compound & space group & functional & remark & Mn$_{3}$Co–Mn$_{3}$Pt mixing energy (Pm$\bar{3}$m endmembers as reference) [meV atom⁻¹] \\
\hline
trigonal Pt$_{2}$CoMn$_{9}$ & P$\bar{3}$m1, No. 164 & hybrid DFT (HSE06) & not the ground state; doubtful: it includes the strain energy of another functional's geometry & 157.9 \\